Computed values

[r2SCAN] Hf2NbO8Ti (Cm): lattice constant a = 10.86 Å, lattice constant b = 3.935 Å, lattice constant c = 7.877 Å, density = 6.616 g/cm³, mean distance to the nearest neighbour = 2.006 Å, β of the conventional cell = 111.0 °